First-principles data

- orthorhombic SnHgAg$_2$Te$_4$ in Pmn2$_1$: r2SCAN+rVV10 formation energy per atom -0.1 eV/atom
- orthorhombic Ta$_2$SrO$_4$ in Pmmn: r2SCAN formation energy per atom -2.9 eV/atom